DFT results

## amorphous SiO2 with 4.1 OH per nm², reaction O-H* + SiMe3(NMe2) → O-SiMe3* + HNMe2 (first ligand exchange), 1.45 nm² cell
r²SCAN+rVV10 results
remark: this method missed its lab check on barriers; a barrierless path may exist; a higher saddle may lie on the way; one patch of a glass that a learned potential made; the saddle covers only a later part of the step
E_act, measured from the start of the reaction coordinate: 0.75 eV
ETS relative to separated reactants: -0.64 eV
energy barrier of the reverse surface reaction, from adsorbed products: 0.86 eV
overall activation energy, largest rise from any state to a later one, with desorption included: 0.75 eV

## a-HfO₂ with a surface OH coverage of 6.7 per nm², reaction [C2H3O2]* + Hf(OtBu)4 → OtBu* + [C2H3O2]Hf(OtBu)3* (Hf(OtBu)4 = tetrakis(tert-butoxo)hafnium) at a full inhibitor layer of acetic acid (bound by AcOH + OH* → C2H3O2* + H2O; 6.7 per nm²), simulation cell cross-section 1.19 nm²
r²SCAN+rVV10 results
remark: not checked against measurements; crowded by its periodic images; from a constrained structure, not a true saddle; one patch of a glass that a learned potential made; other bonds change too
barrier height measured from the adsorbed state: 2.12 eV

## otherwise H-covered Ge(110), reaction NH3(g) → NH2* + H* (dissociative adsorption) at two bonded surface atoms (bare Ge and bare Ge), 1.36 nm² cell
HSE06-D3(BJ)//r²SCAN+rVV10 with a CCSD(T) cluster correction results
remark: r2SCAN+rVV10 missed its lab check on barriers
ΔE‡ (from the adsorbed state): 1.64 eV
ETS relative to separated reactants: 0.45 eV
reverse activation energy: 1.69 eV

## clean GaN(10-10), reaction AsH3(g) → AsH2* + H* (dissociative adsorption; AsH2 goes to the Ga atom and H to the N atom) at two bonded surface atoms (bare Ga and bare N), 1.32 nm² cell
rev-vdW-DF2//r²SCAN+rVV10 results
remark: r2SCAN+rVV10 missed its lab check on barriers; a higher saddle may lie on the way
ΔE‡ (from the adsorbed state): 0.72 eV
ETS relative to separated reactants: -0.02 eV
reverse activation energy: 2.34 eV

## H-covered Si(001)-2×1, reaction H* + H* → H2(g) (recombinative desorption) at facing atoms of two dimer rows (Si-H and Si-H), 2.36 nm² cell
rev-vdW-DF2//r²SCAN+rVV10 results
remark: r2SCAN+rVV10 missed its lab check on barriers
barrier height: 2.35 eV
energy barrier of the reverse surface reaction, from adsorbed products: 0.11 eV

## 4H-polytype SiC, (0001̄) surface with bilayer steps, remaining dangling bonds terminated by H, reaction SiF4(g) → SiF3* + F* (dissociative adsorption; SiF3 goes to the C atom and F to the Si atom) at an atom of a step's edge and a top atom bonded to it (bare Si and bare C), periodic surface cell, 2.62 nm²
r²SCAN+rVV10 results
remark: this method missed its lab check on barriers; no saddle was found
E_act, measured from the start of the reaction coordinate: 0.00 eV

## amorphous SiCN:H dielectric whose H atomic fraction is 39% (represented by Si₃₆N₂₂C₂₈H₅₄), reaction Si-CH3 + NH3 → Si-NH2 + CH4 of one molecule with one Si-CH3 bond, arithmetic mean across 3 typical bonds
r²SCAN+rVV10 results
remark: barely checked against measurements; the glass is a bond-switching model; probably about 0.2 eV too low, to judge by coupled cluster on molecules; at some sites it includes the molecule's move from another atom, where it may react more easily
activation energy relative to the molecule's lowest-energy state next to the bond: 1.34 eV

## β-Si₃N₄ (0001) surface with NH₂ and NH densities of 6.0 and 6.0 nm⁻², respectively, reaction N-Hf(C5H5)(NMe2)2* + NH3 → N-Hf(C5H5)(NH2)(NMe2)* + HNMe2 (co-reactant's ligand exchange; following N-H* + HfCp(NMe2)3 → N-Hf(C5H5)(NMe2)2* + HNMe2; the grafted Hf is bonded to one NH of the surface), periodic surface cell, 1.50 nm²
RPBE//r²SCAN+rVV10 results
remark: r2SCAN+rVV10 missed its lab check on barriers
ΔE‡ (from the adsorbed state): 1.03 eV
ETS relative to separated reactants: 1.07 eV
energy barrier of the reverse surface reaction, from adsorbed products: 0.36 eV
overall activation energy, largest rise from any state to a later one, with desorption included: 1.07 eV

## amorphous MoO3 with 4.1 OH per nm² (a model of molybdenum's native oxide), carrying the product of O-H* + MoO2Cl2 → O-MoO2Cl* + HCl, reaction MoO2Cl* + H2 → MoHO2* + HCl, simulation cell cross-section 1.46 nm²
optB88-vdW//r²SCAN+rVV10 results
remark: not checked against measurements; an approximate top, which may be no true saddle; one patch of a glass that a learned potential made; the precursor's own reaction is doubtful
barrier height measured from the adsorbed state: 1.34 eV
ETS relative to the separated reactants: 1.27 eV

## otherwise H-covered Si(001)-2×1, reaction BH3(g) → BH2* + H* (dissociative adsorption) at the two atoms of one dimer (bare Ge and bare Ge), 2.36 nm² cell
HSE06-D3(BJ)//r²SCAN+rVV10 results
remark: r2SCAN+rVV10 missed its lab check on barriers
ΔE‡ (from the adsorbed state): 0.06 eV
ETS relative to separated reactants: -1.59 eV
reverse activation energy: 0.22 eV

## clean TiN(100), reaction [C2H5O]* + Mo(PhEt)2 → [C2H5O]Mo(PhEt)* + PhEt (Mo(PhEt)2 = bis(ethylbenzene)molybdenum) at a full inhibitor layer of ethanol (bound by EtOH → C2H5O* + ½ H2; 6.7 per nm²), simulation cell cross-section 1.78 nm²
optB88-vdW//r²SCAN+rVV10 results
remark: not checked against measurements; from a constrained structure, not a true saddle; its electronic state is in doubt
barrier height measured from the adsorbed state: 3.57 eV

## otherwise clean (2×1)-Si(001) with a lone P atom right below the active site, reaction SiH2* → SiH* + H* (decomposition of an adsorbed fragment; the group's H moves to a surface Si atom that is bonded to its site) bridging neighbouring atoms of two dimers in one row (Si and Si), periodic surface cell, 2.36 nm²
HSE06-D3(BJ)//r²SCAN+rVV10 results
remark: r2SCAN+rVV10 missed its lab check on barriers
barrier height: 0.98 eV
reverse activation energy: 0.86 eV

## hydroxylated α-Al2O3(0001), with 15.3 bridging OH per nm², reaction O-H* + MoCl5 → O-MoCl4* + HCl (first ligand exchange), 1.37 nm² cell
r²SCAN+rVV10 results
remark: this method missed its lab check on barriers
Ea (relative to an intermediate): 0.58 eV
ETS relative to separated reactants: -1.16 eV
Ea,rev (from an intermediate): 0.79 eV
overall activation energy, largest rise from any state to a later one, with desorption included: 0.77 eV

## clean (111) facet of Cu, reaction Si(nPr)Cl3 → Si(nPr)Cl2* + Cl* (Si(nPr)Cl3 = trichloro(propyl)silane), simulation cell cross-section 0.88 nm²
r²SCAN+rVV10 results
remark: this method missed its lab check on barriers
barrier height measured from the adsorbed state: 0.87 eV
ETS relative to the separated reactants: 0.11 eV

## (0001)-oriented Ru with a (2×2) superstructure of hcp-bound O (one O per four surface Ru atoms), reaction MoF6 → MoF5* + F*, simulation cell cross-section 1.01 nm²
optB88-vdW//r²SCAN+rVV10 results
remark: r2SCAN+rVV10 missed its lab check on barriers
barrier height measured from the adsorbed state: 0.04 eV
ETS relative to the separated reactants: -0.75 eV